Computed values

C5Si4Ti (P3m1, #156) was studied in PET-MAD-S 1.6 (machine-learned potential), where its G_Hill equals 126.9 GPa, its Hill-averaged Young's modulus equals 313.3 GPa, its c11 equals 416.0 GPa, its c12 equals 94.36 GPa, its c13 equals 78.26 GPa and its c33 equals 437.9 GPa.
Within PBEsol+DMFT, Ge2Ru2ScSr (P4mm, #99) is found to have a highest long-lived on-site d-electron moment in the paramagnetic (PM) phase of 0.049 μB, a largest equal-time local magnetic moment of any d shell of 1.443 μB and a QP mass enhancement of 1.054.